Computed values

According to HSE06, LaPdSn2 (Cmcm) (r2SCAN structure, axes a < c < b) has a ballistic conductance per area (across the (111) plane) of 0.420 ×10¹⁵ S/m².